First-principles data

- rubidium iodate (R3m): r2SCAN constant-volume specific heat (Cv, 298 K) 0.395 kJ/(kg K)
- C5H5BF4KNO (Pbcm): r2SCAN+rVV10 constant-volume specific heat (Cv, 298 K) 1.01 kJ/(kg K)
- Sr3Be2O5 (P21/c): r2SCAN constant-volume specific heat (Cv, 298 K) 0.512 kJ/(kg K)
- B2 Ge2 O8 Sr1 (Pnma): r2SCAN constant-volume specific heat (Cv, 298 K) 0.531 kJ/(kg K)